Relaxed structures from a DFT study of La on Al's site next to Y on Al's site in Al2O3 (R-3c)

They can include metastable forms, forms that only their symmetry keeps from distorting, and reference structures, such as a clean host or a free molecule. Many lattices were held, and may come from another functional. Learned potentials proposed many of the starting structures, and made any amorphous part.

A supercell with the defect (74 Al, 1 La, 114 O and 1 Y atoms, charge -1, net moment 1 μB), relaxed in HSE06:
190
Lattice="4.7596 10.9917 -4.3321 7.1393 -9.6178 -4.3321 -11.8989 -1.374 -4.3321" pbc="T T T"
Al 0.009 -0.002 -11.075
Al 0.004 -2.759 -10.593
Al -2.359 1.372 -10.611
Al 2.392 1.38 -10.56
O -3.132 -0.12 -9.892
O -0.91 -4.137 -9.752
O -3.095 -2.908 -9.773
O 1.657 -2.858 -9.75
O -0.682 -1.278 -9.754
O 4.034 -1.259 -9.754
O 6.227 -0.016 -9.791
O -0.715 1.263 -9.75
O 4.049 1.259 -9.751
O -2.977 2.942 -9.757
O 1.639 2.861 -9.75
O -3.086 5.416 -9.761
O -3.119 -5.393 -9.724
O 1.465 0.003 -9.744
O -0.872 4.153 -9.728
Al -2.328 -1.439 -8.951
Al -4.764 -5.504 -8.895
Al 0.006 -5.496 -8.897
Al 2.388 -1.372 -8.901
Al 7.145 -1.366 -8.923
Al 0.013 2.749 -8.901
Al -4.617 2.909 -8.94
Al -2.379 6.879 -8.892
Al 4.773 2.748 -8.847
Al -4.762 -8.24 -8.417
Al -2.372 -4.141 -8.414
Al 2.389 -4.124 -8.424
Al -0.003 -0.01 -8.432
Al 4.78 -0.001 -8.428
Al 9.533 0.006 -8.438
Al 2.392 4.103 -8.415
Al -2.322 4.163 -8.417
Al -4.759 8.258 -8.411
La -4.838 0.075 -8.045
O 5.589 1.451 -7.665
O -6.219 2.694 -7.657
O 8.14 2.73 -7.667
O 5.499 4.105 -7.67
O -3.84 -9.613 -7.575
O -6.387 -8.343 -7.587
O -4.027 -6.775 -7.575
O 0.734 -6.778 -7.608
O -6.212 -5.496 -7.582
O -1.447 -5.514 -7.579
O 3.303 -5.489 -7.58
O -4.025 -4.298 -7.567
O 0.75 -4.263 -7.587
O 5.479 -4.229 -7.576
O -1.542 -2.698 -7.612
O -6.419 -2.638 -7.595
O 3.1 -2.647 -7.584
O 7.865 -2.642 -7.583
O -3.651 -1.724 -7.574
O 0.925 -1.389 -7.595
O 5.672 -1.414 -7.628
O 10.445 -1.363 -7.579
O -1.662 -0.12 -7.59
O 3.104 -0.136 -7.594
O 7.889 -0.144 -7.63
O 0.708 1.478 -7.586
O 10.306 1.49 -7.639
O 3.24 2.693 -7.636
O -1.384 2.803 -7.559
O 0.757 4.03 -7.561
O -4.026 4.181 -7.624
O -6.417 5.621 -7.575
O -1.635 5.638 -7.573
O 3.1 5.62 -7.585
O -3.827 6.909 -7.567
O 0.918 6.869 -7.57
O -6.402 8.128 -7.581
O -1.643 8.151 -7.603
O -4.041 9.731 -7.557
O -1.669 -8.348 -7.546
O -3.776 1.906 -7.532
O -6.916 -0.17 -7.436
Al 2.338 1.34 -6.758
Al 7.249 1.347 -6.752
Al 4.754 5.537 -6.767
Al -7.113 -6.861 -6.742
Al -2.381 -6.872 -6.719
Al 2.38 -6.867 -6.741
Al -4.772 -2.84 -6.72
Al 0.038 -2.779 -6.747
Al 4.743 -2.749 -6.742
Al 9.515 -2.733 -6.729
Al -7.259 1.414 -6.684
Al -2.275 1.421 -6.71
Al 0.011 5.511 -6.727
Al -4.76 5.561 -6.739
Al -2.379 9.623 -6.735
Al 2.376 -9.611 -6.259
Al -4.734 -5.515 -6.253
Al -2.361 -1.448 -6.276
Al 2.353 -1.373 -6.254
Al 7.128 -1.405 -6.287
Al 0.027 2.782 -6.252
Al -2.375 6.884 -6.251
Al 7.157 6.871 -6.271
Al 0.002 -5.516 -6.248
Al 4.758 -5.496 -6.25
Al -7.273 -1.392 -6.198
Al -9.56 2.772 -6.246
Al -4.704 2.822 -6.247
Al 2.386 6.879 -6.249
Y 4.849 2.711 -5.917
O 6.902 2.847 -5.589
O 4.036 -9.732 -5.451
O -5.496 -1.464 -5.486
O 6.334 0.032 -5.546
O -3.141 0.108 -5.496
O -5.661 1.354 -5.516
O 1.656 -8.123 -5.439
O 6.409 -8.123 -5.429
O -0.922 -6.88 -5.416
O 3.846 -6.87 -5.437
O -3.096 -5.615 -5.41
O 1.668 -5.6 -5.449
O 6.407 -5.605 -5.408
O -5.489 -4.016 -5.415
O -0.722 -4.032 -5.41
O 4.027 -4.029 -5.41
O -8.089 -2.767 -5.381
O -3.301 -2.785 -5.372
O 1.449 -2.76 -5.421
O 6.211 -2.77 -5.419
O -10.284 -1.494 -5.383
O -0.753 -1.517 -5.418
O 4 -1.549 -5.419
O 1.509 0.057 -5.445
O 3.593 1.101 -5.382
O -10.455 1.378 -5.411
O -0.928 1.393 -5.406
O -7.886 2.639 -5.41
O 1.641 2.643 -5.405
O -5.49 4.241 -5.429
O -0.726 4.253 -5.403
O 3.888 4.491 -5.365
O -3.297 5.513 -5.406
O 1.427 5.53 -5.397
O 6.207 5.533 -5.427
O -0.735 6.769 -5.42
O 4.037 6.85 -5.428
O 6.409 8.348 -5.411
O 1.651 8.36 -5.434
O 3.828 9.632 -5.426
O -7.933 0.125 -5.305
O -3.087 2.677 -5.342
Al 4.771 -8.248 -4.595
Al -2.375 -4.142 -4.557
Al 2.375 -4.134 -4.58
Al 4.688 -0.067 -4.576
Al -4.765 0 -4.579
Al -0.063 -0.028 -4.574
Al 4.758 8.277 -4.574
Al -9.568 0 -4.53
Al -2.369 4.15 -4.548
Al 2.309 4.158 -4.539
Al 2.397 -6.878 -4.098
Al -4.743 -2.753 -4.089
Al -0.02 -2.761 -4.103
Al 4.749 -2.769 -4.098
Al 2.314 1.294 -4.07
Al -7.179 1.356 -4.056
Al -2.394 1.411 -4.082
Al -0.022 5.521 -4.089
Al 4.728 5.543 -4.089
O 0.927 -4.105 -3.263
O -1.661 -2.861 -3.256
O -4.036 -1.254 -3.278
O -6.213 0.002 -3.268
O -1.495 0.006 -3.276
O -4.042 1.264 -3.274
O 3.039 2.883 -3.267
O 3.122 -5.392 -3.249
O 3.099 -2.885 -3.246
O 0.66 -1.286 -3.233
O 3.135 -0.131 -3.225
O 0.686 1.254 -3.238
O -1.646 2.871 -3.231
O 0.887 4.145 -3.235
O 3.089 5.406 -3.199
Al -2.391 -1.376 -2.42
Al 2.296 -1.438 -2.396
Al -0.012 2.751 -2.395
Al -0.015 0.006 -1.924
